DFT results

AgCuBr2 (R-3m)
functional: GGA-PBEsol
lowest q = 0 optical phonon frequency ν_opt (minus sign if imaginary): -26.61 cm-1

C, nanosheet, uniaxial ΔL/L_0 = +0.5% along the in-plane direction orthogonal to a shortest lattice vector
functional: GGA-PBE
lowest q = 0 optical phonon frequency ν_opt (minus sign if imaginary): 874.7 cm-1

AlBPSb (R3m)
functional: PET-OMAD-S (machine-learned potential)
lowest q = 0 optical phonon frequency ν_opt (minus sign if imaginary): 98.56 cm-1

C15 MgCu2, under 20 GPa
functional: SevenNet-l3i5 (machine-learned potential)
lowest q = 0 optical phonon frequency ν_opt (minus sign if imaginary): 84.13 cm-1

TaSnC2 (P-4m2)
functional: GGA-PBEsol
lowest q = 0 optical phonon frequency ν_opt (minus sign if imaginary): 107.4 cm-1

CuAl2 (Fm-3m), in the PtAl2 lattice
functional: GGA-PBEsol
lowest q = 0 optical phonon frequency ν_opt (minus sign if imaginary): 226.3 cm-1

HgZnSe2 (P3m1), under +3% shear between [11-20] and [1-100]
functional: Stillinger-Weber (force field)
lowest q = 0 optical phonon frequency ν_opt (minus sign if imaginary): 55.83 cm-1

LuNi2Ge2 (I4/mmm)
functional: GGA-PBE
lowest q = 0 optical phonon frequency ν_opt (minus sign if imaginary): 68.98 cm-1

HfSiO4 (Cmmm)
functional: AM05
lowest q = 0 optical phonon frequency ν_opt (minus sign if imaginary): 147.1 cm-1

AlSb (Pmmn), (100) biaxial strain, ε = +1.6%
functional: GGA-PBE
lowest q = 0 optical phonon frequency ν_opt (minus sign if imaginary): 24.97 cm-1

CdHgTe2 (P3m1), -2% biaxial strain in the (0001) plane
functional: DFT-LDA
lowest q = 0 optical phonon frequency ν_opt (minus sign if imaginary): 21.43 cm-1

Rb2BaZnF6 (P4/mmm)
functional: DFT-LDA
lowest q = 0 optical phonon frequency ν_opt (minus sign if imaginary): -172.1 cm-1